{"compound": "F_i defect in amorphous In-Ga-Zn oxide, cation ratio In:Ga:Zn = 5:1:6", "system": "site where it relaxes to a fluoride ion in the -1 charge state, F coordinated to two Zn (2.07, 2.11 Å) and one In (2.19 Å), Fermi level at the CBM, referenced to ½F2", "method": "DD-PBE0", "remark": "a learned potential made the glass; not checked against measurements; one site in one model", "formation energy (charge -1) [eV]": -3.52}
{"compound": "CH3O* on Br-precovered Mo(321), 6.3 Br nm⁻²", "system": "periodic surface cell of 1.11 square nanometres", "method": "rev-vdW-DF2", "remark": "this method missed its lab check on clean surfaces", "formation energy (against CH4(g), H2O(g) and H2(g)) [eV]": -0.31, "change in adsorption energy from the clean surface (positive if weaker) [eV]": 0.51}
{"compound": "CH2OH adsorbed on Ru(0001) precovered with 0.6 cymene per nm²", "system": "1.59 nm² cell, cymene: p-cymene", "method": "r2SCAN+rVV10//rev-vdW-DF2", "remark": "the same calculation in rev-vdW-DF2 missed its lab check on clean surfaces", "formation energy (against CH4(g), H2O(g) and H2(g)) [eV]": 0.78}
{"compound": "interstitial O near the interface of amorphous Al2O3 on amorphous In3GaZn2O8", "system": "5.6 Å into the amorphous Al2O3 from interface 1, bonded to 1 Al + 1 O at charge 0, bonded to 3 Al at charge -2, Fermi level at the VBM of amorphous In3GaZn2O8, against O2 molecules", "method": "HISS", "remark": "one site in one model; the defect moves or rebonds away from this site; its depth differs with its charge; not checked against measurements", "formation energy (charge -1) [eV]": 3.71}
{"compound": "nitrogen substituting for oxygen in amorphous indium gallium zinc oxide (In:Ga:Zn = 3:1:2)", "system": "originally fourfold-coordinated O site, 1.93 Å to Zn, 2.17 Å to In, 2.22 Å to Zn, 2.26 Å to In, Fermi level at the bottom of the conduction band, ½N2 and ½O2 as references", "method": "DD-PBE0", "remark": "a learned potential made the glass; not checked against measurements, and a related check on crystals missed; one site in one model; includes a lasting rearrangement of the glass", "formation energy (charge +1) [eV]": 5.58}
{"compound": "HCOO adsorbed on Rh(211) precovered with hexafluoroacetylacetonate at 1.7 per nm²", "system": "1.78 nm² cell, hfac: hexafluoroacetylacetonate", "method": "rev-vdW-DF2", "remark": "this method missed its lab check on clean surfaces; the layer has a lower arrangement that the search missed; the search may have missed a lower arrangement of the layer", "formation energy (against H2O(g), CH4(g) and H2(g)) [eV]": 0.67}
{"compound": "interstitial O atom in the vicinity of the a-Al2O3/a-InGaZnO4 interface", "system": "1.5 Å into the amorphous InGaZnO4 from interface 2, bonded to 1 Al + 1 O at charge 0, bonded to 1 Al + 2 In at charge -2, Fermi level at the VBM of amorphous InGaZnO4, against O2 molecules", "method": "r2SCAN", "remark": "one site in one model; includes a wider rearrangement of the stack; not converged with the cell's size; not checked against measurements", "formation energy (charge -2) [eV]": 2.12}
{"compound": "Hf-site Zn near the a-HfO2/a-In3GaZn2O8 interface", "system": "2.0 Å into amorphous HfO2 from interface 1, site bonded to 8 O, E_F at the VBM of amorphous In3GaZn2O8, vs hcp Zn and hcp Hf", "method": "HSE06", "remark": "one site in one model; a hybrid's energy for a metal is a doubtful reference; not checked against measurements", "formation energy (charge +1) [eV]": 8.00}
{"compound": "HCOO_ad on the iridium (211) facet already bearing Cp ligands at a surface density of 1.6 nm⁻²", "system": "periodic surface cell of 1.82 square nanometres", "method": "optB88-vdW//rev-vdW-DF2", "remark": "the same calculation in rev-vdW-DF2 missed its lab check on clean surfaces", "formation energy (against H2O(g), CH4(g) and H2(g)) [eV]": 0.33}
{"compound": "Si monovacancy in the vicinity of the Si0.5Ge0.5(001)/SiO2 interface with Si0.5Ge0.5 biaxially strained to the Si lattice parameter", "system": "in Si0.5Ge0.5, 7.9 Å off interface 1, site with 2 Ge and 2 Si bonds, E_F − E_VBM(Si0.5Ge0.5) = 0, Si as reservoir", "method": "HSE06", "remark": "one site in one model; not checked against measurements", "formation energy (charge 0) [eV]": 3.19, "formation energy (charge -1) [eV]": 3.44, "formation energy (charge -2) [eV]": 3.94}
{"compound": "interstitial H defect in the near-interface region of an Al2O3/4H-SiC(0001) stack", "system": "2.4 Å into the amorphous Al2O3 from interface 2, the C face, (000-1), of 4H-SiC against Al2O3, bonded to 1 O at charge +1, bonded to 2 Al at charge -1, Fermi level at the VBM of 4H-SiC, against H2 molecules", "method": "r2SCAN", "remark": "one site in one model; the H stays a proton, with its electrons on the stack's own atoms; not checked against measurements", "formation energy (charge 0) [eV]": 2.55}
{"compound": "interstitial O near the interface of HfO2/SiO2 on Si(110)", "system": "1.1 Å into the amorphous SiO2 from interface 1, the upper (110) face of Si against SiO2, bonded to 2 Si at charge 0, bonded to 2 Si at charge -2, Fermi level at the VBM of Si, against O2 molecules", "method": "r2SCAN", "remark": "one site in one model; its rebonding leaves an atom further out short of a bond; not checked against measurements", "formation energy (charge -1) [eV]": 0.15, "formation energy (charge -2) [eV]": 0.43}